Formula  Symmetry  Case  Method  Lattice constant a [Å]  Cell parameter along the c axis [Å]  Density [g/cm³]  Mean nearest-neighbour (NN) spacing [Å]
trigonal Ga1 Ge2 Sb1 Te5  P3m1  P3m1 order with 20% unlike pairs  rev-vdW-DF2  4.195  16.77  6.335  2.928
rhombohedral C2 Ga1 V1  R3m  -  GGA-PBE  3.315  15.68  4.830  1.922